hybrid DFT (HSE06) run on wurtzite GaN (P6₃mc, No. 186), As_N-B_Ga, charge +1, spin 1/2, about Cs symmetry, nucleus: N with 4 Ga at 1.93 to 1.96 Å, 3.38 Å from the atom with the most spin, mean of 2 alike finished: principal component of A(¹⁴N) with the smallest absolute value = 2.26 MHz, intermediate-magnitude principal value of the ¹⁴N hyperfine tensor = 2.26 MHz, largest-magnitude principal value of the ¹⁴N hyperfine tensor = 8.04 MHz, core spin-polarisation contribution to the ¹⁴N Fermi contact term = -1.90 MHz